First-principles data

| Compound | System | Theory | Remark | Shift of the vacuum level by the adsorbate (relative to the adsorbate-free surface) [eV] |
|---|---|---|---|---|
| β-Si3N4 (0001) facet functionalized with NH2 at 6.0/nm² and NH at 6.0/nm² | adsorbed product of the step Ru(dmbd)(CO)3 → Ru(dmbd)(CO)2* + CO (dmbd = 2,3-dimethylbutadiene), surface coverage 0.67 nm⁻² | r²SCAN on r²SCAN+rVV10 geometries | the product may have lower forms | 0.61 |
| bare α-Al2O3(0001) | intact adsorbed NMe3, coverage 0.73 per nm² | r²SCAN on r²SCAN+rVV10 geometries | - | -0.67 |
| amorphous HfO2 with 6.7 OH groups/nm² | intact adsorbed H2S, surface coverage 0.84 nm⁻² | r²SCAN on r²SCAN+rVV10 geometries | one small patch, and a learned potential made the glass | 0.01 |
| amorphous SiO2 after drying, with 1.4 free OH/nm² and exposed, strained Si centers | intact adsorbed NH3, surface coverage 0.69 nm⁻² | r²SCAN on r²SCAN+rVV10 geometries | one small patch, and a learned potential made the glass; the surface is metastable, as it has a lower form | -1.09 |
| bare Si(100) p(2×2) surface with tilted dimers | intact adsorbed Ti(OMe)4, surface coverage 0.85 nm⁻² | r²SCAN on r²SCAN+rVV10 geometries | - | -1.32 |
| bare a-InGaZnO4 surface | intact adsorbed ZnEt2, surface coverage 0.86 nm⁻² | r²SCAN on r²SCAN+rVV10 geometries | one small patch, and a learned potential made the glass; at best metastable, as a reacted form is lower | -0.70 |